Crystal & Symmetry & Method & Calculated direct gap Eg^dir [eV] & Calculated energy gap including spin-orbit interaction [eV] \\
\hline
BaLaCuTe₃ & Pnma, no. 62 & HSE06 & 1.37 & 1.12 \\